Simulation summary

With MACE-MPA-0+D3(BJ) (machine-learned potential), we obtain for triclinic Ca2LaRuO6 (space group P-1) (remark: doubtful; without LO-TO splitting) a highest optical phonon frequency at Γ of 694 cm^-1. Calculations on rutile vanadium(IV) oxide ([001], [100] shear strain component = +1.5%) with LDA+SOC yield a DOS within ~0.2 eV of EF of 0.667 states/eV per atom, a max. atomic spin moment ms of 0.890 μ_B and a magnitude of the largest atomic orbital magnetic moment of 0.019 μ_B. Calculations on triclinic C5H5N3S (space group P-1) with HSE06+D3 (remark: doubtful: two programs disagree under rVV10) yield a b of 7.420 angstrom. Calculations on tetragonal Au4Ag4Ge (space group I4/mmm) (cell parameters taken from Au4Ag4Sn) with DFT (r2SCAN) yield a DOS within ~0.2 eV of EF of 0.285 states/eV per atom. With DFT (r2SCAN), we obtain for orthorhombic InGaSTe (space group Ima2) (remark: doubtful) a minimum distance from Ga to its nearest neighbors of 3.153 angstrom and a longest Ga bond length in the first coordination shell of 3.520 angstrom. Calculations on CoGe (space group F-43m) with r2SCAN+rVV10 yield a heat of formation of 0.69 eV atom⁻¹. With DFT (PBEsol), we obtain for RbNdS2 (space group R-3m) a theoretical bandgap energy of 0.00 eV. Calculations on RhAu8 (space group I4/mmm) with PET-OMat-S (machine-learned potential) yield a lowest Γ-point phonon frequency excluding acoustic modes (imaginary reported as negative) of 63.66 cm^-1. Calculations on trigonal Pt2ZnPb2 (space group P-3m1) (cell parameters taken from Pt2ZnGa2) with TM yield a theoretical bandgap energy of 0.00 eV. Calculations on trigonal YLuAl2O6 (space group P-3m1) (-1% uniaxial strain parallel to [1-100]) with DD-r2SCANH yield a theoretical min. direct gap of 6.942 eV. With HSE06@PBE, we obtain for orthorhombic GaAl5As6 (space group Pmm2) a theoretical bandgap energy of 2.05 eV. Calculations on triclinic C34H20F4O2 (space group P-1) (4.5 GPa) with HSE06+D3(BJ) yield a theoretical bandgap energy of 1.51 eV.